r2SCAN+U run on FMn3O12Sr5 (P63/m) finished: electron DOS mass m_de = 4.6 m_0, conduction band effective density of states N_c at room temperature = 2.5e+20 per cm³, energy of the next same-spin conduction band above the lowest conduction band = 0.00 eV, ΔE from CBM to opposite-spin CBM = 0.80 eV, hole mass = 12 m_0, hole DOS mass m_dh = 8.7 m_0